Computed values

Crystal  Space group  System  Theory  Remark  Result
methylated a-SiO2 slab modeling SiOCH, bearing 2.8 Si-CH3 groups and 1.4 OH groups per nm²  -  reaction O-H* + Ta(NMe2)5 → O-Ta(NMe2)4* + HNMe2 (Ta(NMe2)5 = pentakis(dimethylamido)tantalum) at a full inhibitor layer of bis(dimethylamino)dimethylsilane (bound by SiMe2(NMe2)2 + H* → SiC4H12N* + C2H7N; 0.7 per nm²), cell footprint 1.45 nm², gas pressure set to 10 Pa  transition-state theory on r2SCAN+rVV10  not checked against measurements; from a constrained structure, not a true saddle; one patch of a glass that a learned potential made; the slab may have a lower form; with estimated vibrations  Arrhenius activation energy of the reaction from the adsorbed state (250 °C) 1.01 eV; log10 of the prefactor of the reaction from the adsorbed state in s⁻¹ (250 °C) 13.9; log10 of the rate constant of the reaction from the adsorbed state in s⁻¹ (250 °C) 4.1; log10 of the reverse rate constant in s⁻¹ (250 °C) 3.0; log10 of the reaction probability per collision (250 °C) -9.5
an isolated pair of neutral Cd and Sb atoms  -  lowest electronic state found, relative to the separate atoms  scalar-relativistic CCSD(T)  not checked against measurements  interaction energy (0.9 Å apart) 443.0 eV; interaction energy (1 Å apart) 286.1 eV; interaction energy (1.1 Å apart) 183.8 eV; interaction energy (1.2 Å apart) 118.0 eV; interaction energy (1.3 Å apart) 76.28 eV; interaction energy (1.4 Å apart) 49.65 eV
an isolated pair of neutral S and Hf atoms  -  lowest electronic state found, head-on collision, by centre-of-mass energy  scalar-relativistic MP2  not checked against measurements; lacks spin-orbit coupling, which matters here  distance of closest approach (at 1 eV) 1.642 Å; distance of closest approach (at 3 eV) 1.597 Å; distance of closest approach (at 10 eV) 1.485 Å; distance of closest approach (at 30 eV) 1.306 Å; distance of closest approach (at 300 eV) 0.808 Å
amorphous 4:2:3 indium-gallium-zinc oxide  -  Zn atom (bonded to 4 O at 1.87 to 2.05 Å), defect-free, melt-quenched sample 2  r2SCAN meta-GGA  such values missed their lab check; a learned potential made the glass  quadrupole coupling C_Q of ⁶⁷Zn 21.9 MHz; field-gradient asymmetry η 0.67
rock salt Ga0.75Sc0.25N with Lu on 2.08% of the cation sites  -  stress-free, one quasi-random Ga35Sc12LuN48 cell  r2SCAN meta-GGA  the same calculation in r2SCAN+rVV10 missed its lab check  energy relative to the wurtzite phase 507.1 meV per formula unit
amorphous TiO2 with 4.1 OH/nm²  -  tricarbonyl(trimethylenemethane)ruthenium adsorbed on a full inhibitor layer of butylphosphonic acid (bound by BuPO3H2 + OH* → PC4H10O3* + H2O; 3.4 per nm²), less one molecule per cell,, cell footprint 1.46 nm², gas pressure set to 10 Pa  transition-state theory on r2SCAN+rVV10  not checked against measurements; a better pose may have been missed; one patch of a glass that a learned potential made; the reference layer relaxed to a lower form; with estimated vibrations  log10 of the equilibrium fractional coverage by the intact molecule, ignoring reactions (250 °C) -9.3
gaseous cyclo[CH2CH2CH2CH2CH2CH2]  -  10 Pa in 100 Pa N2  unimolecular rate theory on CCSD(T)//PBE0-D3(BJ)  the same calculation in ωB97M-V missed its lab check on main-group rates; faster routes may be missing  log10 of an upper bound on the total one-step unimolecular decomposition rate in s⁻¹ (100 °C) -39.9; log10 of an upper bound on the total one-step unimolecular decomposition rate in s⁻¹ (200 °C) -27.6; log10 of an upper bound on the total one-step unimolecular decomposition rate in s⁻¹ (300 °C) -19.6; log10 of an upper bound on the total one-step unimolecular decomposition rate in s⁻¹ (400 °C) -14.0; temperature at which an upper bound on the total one-step unimolecular decomposition rate reaches 0.01 s⁻¹ 790 °C
bare Ir(111)  -  C atom (bonded to H, 2 C and Ru, and to Ir of the surface) of intact adsorbed Ru(EtCp)2, coverage 0.98 per nm²  r2SCAN on r2SCAN+rVV10 geometries  partly dissociated, with a bond stretched by over 18%; at best metastable, as a reacted form is lower  Bader charge of C (ground state) -0.19 e; Bader charge of C (with the core hole, counting its charge) -1.01 e; adsorbate's gain of Bader electrons with the core hole (which overstates the charge transfer) 0.68
second transition state in the aqueous oxidation of the Si-Si bond of Si(OH)-Si at a corner of a ten-atom cage cut from silicon and capped with H, as on a (111) face (a cluster model of silicon) by HO2⁻  -  3 further explicit waters, etchant at 1 mol/L, multistep oxidation; at this point: Si-O forms, Si-Si breaks, O-O breaks and H transfer  B3LYP-D4/C-PCM  -  Si-Si distance (bond to the leaving group) 2.559 Å; magnitude of the imaginary frequency 308 cm-1
Al-Zr compound Al3Zr  I4/mmm, tetragonal  zirconium-site tungsten, D0_23 structure  RPBE + defect scattering theory  not checked against measurements  residual resistivity in the dilute limit (averaged over directions) 15.4 μΩ cm per at.%
hydroxylated w-ZnO(0001) with a bridging OH coverage of 5.6 nm⁻²  -  Zr atom (in C6H18N3Zr; bonded to 3 N, and to 2 O of the surface) of the adsorbed product of the step O-H* + Zr(NMe2)4 → O-Zr(NMe2)3* + HNMe2, coverage = 0.92/nm2  r2SCAN ΔSCF on r2SCAN+rVV10 geometries  its lab check passed, but had no case like this; the slab has an unscreened polarization field; the slab's own field lowers the top's lines by roughly 0.2 eV against the substrate's; its calibration, in a metal, may not carry over; the product may have lower forms; less sure for a transition metal in a compound  core-level Zr 3d5/2 binding energy (from the vacuum level of the adsorbate-free surface, calibrated to one measured line) 183.74 eV
the reaction Al(CH3)2Cl* → Al(CH3)2* + Cl* on Al-terminated θ-CuAl2(001) precovered with 10.9 N per nm²  -  1.46 nm² cell  optB88-vdW//rev-vdW-DF2  this method puts whole depositions too far uphill; the surface itself rearranges; may include a further rebuilding of the surface  reaction energy (each species adsorbed separately) 0.75 eV
As(NCO)2⁻ + NCO channel of dissociative attachment to As(NCO)3 in the gas phase  -  -  r2SCAN-D4//ωB97X-D3(BJ)  not checked against measurements  thermochemical threshold energy at 0 K 1.37 eV
planar-constrained hexagonal h-AlN with 8.33% of the cations replaced by Gd  -  on a wurtzite-phase (0001) template at -1% epitaxial strain, single quasirandom Al44Gd4N48 supercell  GGA-PBEsol  the same calculation in HSE06 missed its lab check; 4f levels left out  calculated band gap (counting any defect levels) 2.47 eV
gas-phase dissociation Rh(NH2)(chd)⁻ → Rh(NH2)⁻ + chd  -  chd: 1,3-cyclohexadiene  ωB97M-V//ωB97X-D3(BJ)  not checked against measurements; spin-contaminated  dissociation energy at 0 K 2.35 eV
a-InGaZnO4 (low density, 4.75 g/cc)  -  Ga atom (bonded to 4 O; 2.79 Å from the defect) at an O vacancy holding one H (charge +1; as H on metal; the missing O was bonded to 1 In and 2 Ga; nearest metals In at 2.0 Å, Ga at 2.7 Å, Ga at 2.9 Å, Zn at 3.2 Å and Zn at 3.3 Å)  LAK on r2SCAN geometries  such values missed their lab check; a learned potential made the glass; includes a lasting rearrangement of the glass  quadrupole coupling C_Q of ⁷¹Ga 30.8 MHz
SiO2 on the polar planes of SiC (4H polytype)  -  Si atom (bonded to 1 O at 1.62 Å and 3 C at 1.89 to 1.90 Å; 0.7 Å into the 4H-SiC from the interface at the Si face (0001) of 4H-SiC) in a stack  r2SCAN ΔSCF on HSE06 geometries  atoms' shifts narrowly missed their lab check; one small model of the interface; the frozen core made Si's shifts 12% too large in test molecules  core-level Si 2p binding-energy shift (relative to the mean line inside the 4H-SiC) 0.65 eV
H2 on CO-precovered Rh(111) (9.9 CO/nm²)  -  cell cross-section 1.01 nm^2  rev-vdW-DF2  -  shortest bond from adsorbate H to surface Rh 1.77 Å; H-H bond length within the adsorbate 0.85 Å
clean GaN(10-10) surface  -  reaction N2H4(g) → N2H3* + H* (dissociative adsorption; N2H3 goes to the Ga atom and H to the N atom) at two bonded surface atoms (bare Ga and bare N), periodic surface cell, 1.32 nm²  HSE06-D3(BJ)//r2SCAN+rVV10  not checked against measurements  adsorption energy before reaction (negative if bound) -2.11 eV; reaction energy (from the separated reactants to the product) -3.13 eV
amorphous Ta2O5 with 4.7 OH/nm²  -  reaction O-H* + Ru(tmm)(CO)3 → O-Ru(CO)3(tmm·H)* (Ru(tmm)(CO)3 = tricarbonyl(trimethylenemethane)ruthenium) at a full inhibitor layer of butanethiol (bound by BuSH + OH* → C4H9S* + H2O; 3.1 per nm²), less one molecule per cell,, cell footprint 1.27 nm², gas pressure set to 10 Pa  transition-state theory on optB88-vdW//r2SCAN+rVV10  not checked against measurements; an unconfirmed saddle; one patch of a glass that a learned potential made; the slab has a lower form; with estimated vibrations  Arrhenius activation energy of the reaction from the adsorbed state (250 °C) 0.86 eV; log10 of the rate constant of the reaction from the adsorbed state in s⁻¹ (250 °C) 4.1; log10 of the reverse rate constant in s⁻¹ (250 °C) 5.3; log10 of the forward rate per site in s⁻¹, ignoring the reverse reaction (250 °C) 1.7
α-PbO2-type (TiO2)_8 cell with Gd occupying 1 and Ta occupying 1 of the Ti positions  -  lowest in energy of the arrangements tried, cell shape and volume relaxed  DFT-LDA  the same calculation in r2SCAN+rVV10 missed its lab check; the α-PbO2-type cell is partly reconstructed; these methods wrongly put other TiO2 phases below rutile; the α-PbO2-type cell's phonons weren't tested  energy relative to the rutile phase -149.5 meV per formula unit
gas-phase dissociative electron attachment e⁻ + Rh(hfac)(cod) → Rh(cod)⁻ + hfac  -  cod: 1,5-cyclooctadiene, hfac: hexafluoroacetylacetonato  ωB97M-V//ωB97X-D3(BJ)  not checked against measurements; a ground state's spin is unsure  thermochemical threshold energy at 0 K 4.68 eV
C_S substitution with a neighbouring V_S on the far side of free-standing 1L 2H-MoS2  -  -  rev-vdW-DF2  not checked against measurements  formation energy when neutral (from graphite and α-S) 5.44 eV
Si  Fd-3m, cubic  substitutional Bi on the Si site at the 90° Shockley partial dislocation, Burgers vector 1/6⟨112⟩, line along ⟨110⟩, glide plane (111), core structure: glide set, with the double-period reconstruction, one defect per 15.4 Å of line  r2SCAN meta-GGA  this method missed its lab check  binding energy to the dislocation (positive if they attract, charge +1) 0.49 eV